First-principles data

PbLiRbO₃ in P2₁/m was studied in HSE06, where its calculated band-gap energy equals 2.67 eV.